First-principles data

SnY3S6 (space group Cmc2_1, #36), 119Sn Mössbauer resonance by DFT (r2SCAN) -> isomer shift against CaSnO3 or SnO2 (Sn) 2.39 mm/s, quadrupole splitting (Sn) -0.48 mm/s, field gradient Vzz (Sn) 5.36 ×10²¹ V/m², field gradient's asymmetry (Sn) 0.70
Sn2PdRh3 (space group Cmmm, #65), 119Sn Mössbauer resonance by DFT (r2SCAN) -> isomer shift against CaSnO3 or SnO2 (Sn) 1.38 mm/s, quadrupole splitting (Sn) 0.35 mm/s, field gradient Vzz (Sn) -4.24 ×10²¹ V/m², field gradient's asymmetry (Sn) 0.02
ScPt2Sn (space group Pmmn), 119Sn Mössbauer spectrum by DFT (r2SCAN) -> isomer shift against CaSnO3 or SnO2 (Sn) 1.50 mm/s, quadrupole splitting (Sn) 0.63 mm/s, field gradient Vzz (Sn) -7.54 ×10²¹ V/m², field gradient's asymmetry (Sn) 0.04
SnZn2K4Si (space group Amm2, #38), 119Sn Mössbauer resonance by DFT (r2SCAN) -> isomer shift against CaSnO3 or SnO2 (Sn) 1.93 mm/s, quadrupole splitting (Sn) 0.14 mm/s, field gradient Vzz (Sn) -1.62 ×10²¹ V/m², field gradient's asymmetry (Sn) 0.32
Zr6SnO2F22 (space group P63mc), 119Sn Mössbauer spectrum by DFT (r2SCAN) -> isomer shift against CaSnO3 or SnO2 (Sn) 4.53 mm/s, quadrupole splitting (Sn) 0.13 mm/s, field gradient Vzz (Sn) -1.61 ×10²¹ V/m², field gradient's asymmetry (Sn) 0.00
SnAl4Au3Ac2 (space group P-4m2, #115), 119Sn Mössbauer resonance by DFT (r2SCAN) -> isomer shift against CaSnO3 or SnO2 (Sn) 1.96 mm/s, quadrupole splitting (Sn) 1.58 mm/s, field gradient Vzz (Sn) -19.1 ×10²¹ V/m², field gradient's asymmetry (Sn) 0.00
SnIr5Zr2 (space group Pbam, #55), 119Sn Mössbauer resonance by DFT (r2SCAN) -> isomer shift against CaSnO3 or SnO2 (Sn) 1.23 mm/s, quadrupole splitting (Sn) 0.46 mm/s, field gradient Vzz (Sn) -5.13 ×10²¹ V/m², field gradient's asymmetry (Sn) 0.71
Sn2Mn6CN (space group P4/mmm, #123), 119Sn Mössbauer resonance by DFT (r2SCAN) -> isomer shift against CaSnO3 or SnO2 (Sn) 1.78 mm/s, quadrupole splitting (Sn) -0.57 mm/s, field gradient Vzz (Sn) 6.86 ×10²¹ V/m², field gradient's asymmetry (Sn) 0.06
ilmenite-type SnZnO3 (space group R-3, #148), 119Sn Mössbauer resonance by DFT (r2SCAN) -> isomer shift against CaSnO3 or SnO2 (Sn) 0.24 mm/s, quadrupole splitting (Sn) -0.40 mm/s, field gradient Vzz (Sn) 4.83 ×10²¹ V/m², field gradient's asymmetry (Sn) 0.00
SnGaRh2Ca (space group P4/nmm, #129), 119Sn Mössbauer resonance by DFT (r2SCAN) -> isomer shift against CaSnO3 or SnO2 (Sn) 1.69 mm/s, quadrupole splitting (Sn) 0.62 mm/s, field gradient Vzz (Sn) -7.53 ×10²¹ V/m², field gradient's asymmetry (Sn) 0.00
Sn2Ag2Y (space group I4/mmm, #139), 119Sn Mössbauer resonance by DFT (r2SCAN) -> isomer shift against CaSnO3 or SnO2 (Sn) 1.74 mm/s, quadrupole splitting (Sn) -0.73 mm/s, field gradient Vzz (Sn) 8.87 ×10²¹ V/m², field gradient's asymmetry (Sn) 0.00
SnPd5Te (space group P4/mmm, #123), 119Sn Mössbauer resonance by DFT (r2SCAN) -> isomer shift against CaSnO3 or SnO2 (Sn) 1.50 mm/s, quadrupole splitting (Sn) 0.27 mm/s, field gradient Vzz (Sn) -3.20 ×10²¹ V/m², field gradient's asymmetry (Sn) 0.00
SnAuLa (space group F-43m, #216), 119Sn Mössbauer resonance by DFT (r2SCAN) -> isomer shift against CaSnO3 or SnO2 (Sn) 1.96 mm/s, quadrupole splitting (Sn) 0.00 mm/s
SnRh3La6 (space group P2_1/m, #11), 119Sn Mössbauer resonance by DFT (r2SCAN) -> isomer shift against CaSnO3 or SnO2 (Sn) 1.95 mm/s, quadrupole splitting (Sn) -0.28 mm/s, field gradient Vzz (Sn) 3.21 ×10²¹ V/m², field gradient's asymmetry (Sn) 0.47
SnInPd2Sr (space group P4/nmm, #129), 119Sn Mössbauer resonance by DFT (r2SCAN) -> isomer shift against CaSnO3 or SnO2 (Sn) 1.82 mm/s, quadrupole splitting (Sn) 0.02 mm/s, field gradient Vzz (Sn) -0.29 ×10²¹ V/m², field gradient's asymmetry (Sn) 0.00
Sn2Pd9Ta (space group P4/mmm, #123), 119Sn Mössbauer resonance by DFT (r2SCAN) -> isomer shift against CaSnO3 or SnO2 (Sn) 1.66 mm/s, quadrupole splitting (Sn) -0.05 mm/s, field gradient Vzz (Sn) 0.59 ×10²¹ V/m², field gradient's asymmetry (Sn) 0.00